First-principles data

compound	space group	system	method	remark	result
Mg at the coincidence interface of Cu(111) with bcc Ta(110)	-	occupying the Cu lattice site 3.1 Å from the boundary plane, 0.78 nm² of interface per impurity atom, 14:10 surface cell coincidence, in-plane misorientation 10.2°, Ta slab strained by 3.1% and -2.7%	DFT (r2SCAN)	not checked against measurements; an idealized interface, with no sites tried inside the Ta	energy of the segregated solute minus that of the solute on a substitutional site in bulk Cu -0.16 eV
rutile titania	-	zirconium atom occupying a titanium lattice site, charge 0, atom: Ti with 6 O at 1.92 to 1.99 Å, 3.0 Å from the defect	DFT (r2SCAN)	-	ground-state partial charge on titanium from Bader analysis 2.33 e; shift in the QTAIM atomic charge of Ti from its value in the defect-free crystal -0.01 e
an adlayer of atomic Br on Hf/N-terminated HfN(100)	-	1.03 nm² cell	rev-vdW-DF2	not checked against measurements; a forced packing, past saturation; the program warned about an electronic state	mean reaction energy per adsorbate for forming the adlayer from Br<sub>2</sub>(g), at 9.7 nm⁻² -2.15 eV
chlorine impurity at the CSL Σ9 (114)[1-10] symmetric tilt boundary in fcc iridium	-	on an Ir site at a distance of 1.1 Å from the grain boundary plane, 1 solute atom per 1.25 nm² of boundary	DFT (r2SCAN)	this method missed its lab check	energy of the segregated solute minus that of the solute on a substitutional site in bulk Ir -1.83 eV
non-crystalline Hf<sub>2</sub>Si<sub>2</sub>O<sub>5</sub>N<sub>2</sub>	-	reaction Si-O + HF → Si-F + H-O of one molecule with one Si-O bond, for a typical Si–O bond of 1.68 Å, with 2 O and 2 N neighbors on the attacked Si and 1 Si and 2 Hf on the leaving O, whose other bonds make angles of 92° and 127° with this bond	r²SCAN+rVV10	this method missed its lab check on reaction energies; a learned potential made the glass; other bonds change too; the search is unsure in glasses with a metal; the attacked bond doesn't fully break	E(product) − E(empty glass) − E(free molecule) -0.31 eV
amorphous InGaZnO4 of low density (5.24 g/cm³)	-	In atom (bonded to 4 O; 3.10 Å from the defect) at an O vacancy (charge +2; the missing O was bonded to 2 In, 1 Ga and 1 Zn; nearest metals Zn at 1.9 Å, Ga at 2.0 Å, In at 2.3 Å, In at 3.1 Å and In at 3.6 Å)	DFT (r2SCAN)	not checked against measurements; a learned potential made the glass; includes a lasting rearrangement of the glass; without the cell's charged background, about 0.2 eV higher per unit of positive charge; with the core hole its sign may differ	initial-state In 1s core-level shift (CLS) from the mean In binding energy in the defect-free film 0.67 eV; defect-induced initial-state shift in the In 1s binding energy of the same atom 0.33 eV
cleavage of bromine from surface-bound SiBr<sub>2</sub>Cl<sub>2</sub>, with SiBrCl<sub>2</sub> and Br both staying adsorbed, on tetragonal MoSi<sub>2</sub>(112) terminated by silicon	-	-	RPBE//rev-vdW-DF2	-	E<sub>a</sub>,app (from the gas-phase reactant) 0.90 eV
the aqueous cleavage of the Si-O bond of SiF3-OSiH3 (a cluster model of SiO2) by NH3	-	3 further explicit waters, etchant at 1 mol/L, associative path	LC-ωPBE-D3(BJ)/SMD//B3LYP-D4	this method missed its lab check	ΔG of the reactant complex vs. separated reactants (25 °C) 33.7 kJ mol⁻¹; ΔG of the first intermediate (adduct) vs. separated reactants at 25 °C 7.7 kJ mol⁻¹; Gibbs energy of the Si–N bond-forming transition state (TS2) at 25 °C measured from the reactants at infinite separation 36.6 kJ mol⁻¹; relative free energy at 25 °C of the adduct formed as the second intermediate, with the sum of the isolated reactants set to zero -15.5 kJ mol⁻¹; G<sub>rel</sub> of the 3rd TS (2 H transfers, T = 25 °C, separated reactants as reference) 10.2 kJ mol⁻¹; Int3 adduct free energy vs. free reactants (25 °C) 3.4 kJ mol⁻¹
HfSiO4	I41/amd	F on O's site, charge +1, atom: O with 1 Si at 1.59 Å and 2 Hf at 2.17 to 2.26 Å, 2.4 Å from the defect	PBEsol ΔSCF on r²SCAN geometries	such values missed their lab check	ΔBE(O 1s) vs. defect-free bulk 0.83 eV
Cu(P(CH3)3)(acac) adsorbed on Cu(111)	-	acac: acetylacetonate	r²SCAN+rVV10//rev-vdW-DF2	the same calculation in rev-vdW-DF2 missed its lab check on binding energies	harmonic Gibbs free energy of adsorption at 10 Pa and 200 °C -0.93 eV; harmonic Gibbs free energy of adsorption at 10 Pa and 300 °C -0.64 eV; harmonic Gibbs free energy of adsorption at 10 Pa and 400 °C -0.36 eV
solid YF<sub>3</sub>	Pnma	etch reaction YF3(s) + CH3OH(g) → YF2(OCH3)(g) + HF(g)	RPBE//r²SCAN+rVV10	only r2SCAN+rVV10 has a lab check's verdict	ΔE<sub>rxn</sub> per atom removed (overall reaction) 3.21 eV
the gas-phase dissociative electron attachment e⁻ + SbHMe2 → SbHMe + CH3⁻	-	-	B2GP-PLYP-D3(BJ)//ωB97X-D3(BJ)	not checked against measurements	E<sub>th</sub> (thermochemical, 0 K) 2.44 eV
amorphous In2O3	-	In atom (bonded to 6 O at 2.10 to 2.28 Å), defect-free, quenched sample 3	DFT (r2SCAN)	such values missed their lab check, which had only other elements; a learned potential made the glass	¹¹⁵In nuclear quadrupole coupling constant (C_Q) -140 MHz; asymmetry parameter of the nuclear quadrupole interaction 0.86
gaseous Ti(vinyl)4	-	name: tetravinyltitanium	ωB97M-V//ωB97X-D3(BJ)	-	cation relaxation energy (E<sub>rearranged</sub> − E<sub>neutral</sub> geometry) -4.50 eV; energy of the optimised anion relative to the vertically formed anion -0.56 eV
F transfer from adsorbed SiClF to the Si/Ti-terminated C54-TiSi<sub>2</sub>(131) surface (unit cell with a < b < c) to give SiCl* and F*	-	-	harmonic transition-state theory on rev-vdW-DF2	this method missed its lab check on barriers	log10 of the forward rate constant in s⁻¹ at 200 °C 11.2; log10 of the forward rate constant in s⁻¹ at 300 °C 11.5; log10 of the forward rate constant in s⁻¹ at 400 °C 11.7; log₁₀(k_−1/s⁻¹), reverse step, per site with θ = 1 for each reacting adsorbate, T = 300 °C 8.4
gas-phase dissociative ionization e⁻ + NEtMe2 → NEtMe + CH3⁺ + 2 e⁻	-	parent molecule: ethyldimethylamine	r²SCAN-D4//ωB97X-D3(BJ)	-	E<sub>th</sub> (thermochemical, 0 K) 13.00 eV
beta-silicon nitride	P6<sub>3</sub>/m	phosphorus atom occupying a silicon lattice site complexed with a phosphorus atom occupying a silicon lattice site, charge -1, spin 1/2, about C1 symmetry, nucleus: Si with 4 N at 1.73 to 1.75 Å, 2.88 Å from the atom with the most spin	r²SCAN on HSE06 geometries	this charge is never the stable one	Voronoi atomic spin population ρ 0.017 electrons
gaseous PbOF	-	name: fluorooxolead	ωB97X-D3(BJ)	-	zero-point vibrational energy (ZPVE) 0.076 eV
one fluorine atom introduced into the amorphous WN structure	-	in one cell, at the most stable site, with nearby atoms W 2.15, W 2.15, W 2.26, N 2.39, N 2.41, N 2.41 Å away	DFT (r2SCAN)	a learned potential made the glass	F net atomic charge (Bader partitioning) -0.76 e; approximate partial volume of F 5.8 Å3; maximum host-atom displacement d<sub>max</sub> (found for nitrogen) 0.26 Å
indium(III) arsenide	P6<sub>3</sub>mc	1/3[2-1-10](0001) slip, cut between bilayers, i.e. shuffle set	DFT (r2SCAN)	not checked against measurements	γ<sub>usf</sub>, relaxed parallel as well as perpendicular to the slip plane 787 mJ/m²; normalized displacement at the GSFE curve maximum, with sideways relaxation also allowed 0.5
F-terminated α-cristobalite SiO<sub>2</sub>(101) surface (4.9 F/nm²) after replacement of 1.2 O atoms per nm² with 2 F each	-	reaction O(surface) + 2 HF(g) → 2 F(surface) + H2O(g), periodic surface cell, 1.63 nm² in area	r²SCAN+rVV10	not checked against measurements	average ΔE of reaction over the coverage range from zero to the present coverage -0.87 eV; average ΔE of reaction over the coverage range from 0.6 per nm² to the present coverage -0.90 eV
HBr* + O* → OH* + Br* on Mo(111)	-	-	r²SCAN+rVV10//rev-vdW-DF2	not checked against measurements	reaction energy with each species adsorbed separately -2.14 eV
a-In-Zn-O (cation ratio In:Zn = 1:5)	-	O atom (bonded to 4 Zn; 2.84 Å from the defect) at an O vacancy holding two H (charge +2; as one H on metal and a hydroxyl; the missing O was bonded to 1 In and 3 Zn; nearest metals Zn at 1.9 Å, Zn at 2.2 Å, In at 2.3 Å, Zn at 2.8 Å and Zn at 3.1 Å)	LAK on r²SCAN geometries	such values missed their lab check; a learned potential made the glass	¹⁷O C_Q 1.79 MHz
gas-phase dissociation Ru(allyl)Br(CO)3 → Ru(allyl)Br(CO)2 + CO	-	-	r²SCAN-D4//ωB97X-D3(BJ)	not checked against measurements	bond dissociation energy at 0 K 1.58 eV
near-interface N vacancy in Si<sub>4</sub>O<sub>5</sub>N<sub>2</sub>/Si(001)	-	in a-Si<sub>4</sub>O<sub>5</sub>N<sub>2</sub> 0.1 Å from interface 2, at a site bound to 3 Si, Fermi energy at the Si valence-band edge, against the isolated N<sub>2</sub> molecule	DFT (r2SCAN)	one site in one model; includes a wider rearrangement of the stack; not checked against measurements	formation energy (q = -1) 3.80 eV
near-interface O vacancy in HfSiO<sub>4</sub>/Si(001)	-	interface no. 2, lower (001) face of Si/amorphous HfSiO<sub>4</sub>, 5.7 Å from the interface into the HfSiO<sub>4</sub>, site coordinated by 2 Si	HISS	one site in one model; one charge is only metastable; the same calculation in HSE06 missed its lab check	E<sub>t</sub> − E<sub>v</sub> (+1/0), Si -0.70 eV
rocksalt MgO with 12 Mg replaced by Be in a supercell of 16 formula units	-	lowest-energy config. found, stress = 0, SG I4132, pseudocubic a ≤ b ≤ c	DFT (LDA)	the same calculation in PBEsol on the r2SCAN+rVV10 structure missed its lab check; the rock-salt cell is probably only metastable; the structure is a saddle, not a minimum	ε<sub>∞</sub>,aa 3.54; bb component of the electronic dielectric tensor 3.54; clamped-ion dielectric constant in the c direction 3.54
hydrogen-passivated Si(100)-2×1 surface with a single H on every dimer atom	-	Cl atom (bonded to In; one of 3 alike) of intact adsorbed InCl3, adsorption density 0.85 nm⁻²	r²SCAN on r²SCAN+rVV10 geometries	at best metastable, as a reacted form is lower	initial-state Bader charge of Cl (no core hole) -0.58 e; Bader charge on core-ionised Cl, counting the hole's positive charge 0.08 e; increase in the adsorbate's Bader electron population with the core hole (an overestimate of the charge transfer) 0.15; max–min spread in initial-state Cl 2p3/2 chemical shifts among like atoms 0.13 eV
Ru segregated to the coincidence interface between Cu(111) and N-terminated wurtzite AlN(000-1)	-	Γ = 1/0.72 atoms/nm², 13:9 interface supercell, twisted by 13.9°, AlN lattice strained -2.2% and -2.2%	DFT (r2SCAN)	this method missed its lab check; an idealized interface, with no sites tried inside the AlN; the fracture surfaces are metastable; a lower, rearranged form isn't counted; the conductor would break within itself first	Rice-Wang embrittlement energy per solute atom, signed negative for embrittlers and positive for cohesion enhancers, solute ending up on the Cu fracture surface 0.29 eV; ΔW<sub>sep</sub> (solute on the Cu fracture surface) 0.06 J m⁻²
Nb-doped InGaZnO<sub>4</sub> (R3m, 11.1% of Zn sites substituted, 1.4×10²¹ cm⁻³)	-	layered Ga/Zn ordering, periodically repeated neutral impurities, r2SCAN lattice of the pure host crystal, spin-orbit coupling not included	LAK on r²SCAN geometries	the same calculation in HSE06 missed its lab check; the mass is rough, as the band is strongly mixed	m*<sub>opt</sub> (electrons) 0.510 m_0; bare plasma frequency ω<sub>p</sub> 1.92 eV
ruthenium metal	P6<sub>3</sub>/mmc	step along the [1-210] direction, of the type produced by an offcut toward (10-10), on the (10-11)-oriented surface, one-layer step derived from non-reconstructed vicinal (30-32), 13.4 Å terraces capped by a narrowly spaced plane pair, energetically preferred edge termination at the PBEsol level, its lowest-coordination site being Ru with 8 nearest neighbors, results for the Ru atom having 10 neighbors inside a 3.15 Å radius	DFT-PBEsol	-	outward relaxation perpendicular to the vicinal surface relative to the bulk-terminated position 0.00 Å; average relative bond-length change Δd/d<sub>bulk</sub> -0.5 %; centre of gravity of the occupied d states referenced to the Fermi energy -2.97 eV
wurtzite gallium(III) nitride	P6<sub>3</sub>mc	mercury atom occupying a gallium lattice site, charge state -1, free-carrier scattering neglected, defect concentration 1 × 10²⁰ cm⁻³, directionally averaged	HSE06 (partly with r²SCAN force constants) + T-matrix and Boltzmann transport	the same calculation in r2SCAN missed its lab check on dopants that give free carriers; the defect's scattering is probably a little low; from a small supercell, whose images affect the defect strongly	relative decrease in lattice thermal conductivity κ<sub>L</sub> at 300 K 61 %; increase in thermal resistivity at 300 K 6.5 m K/kW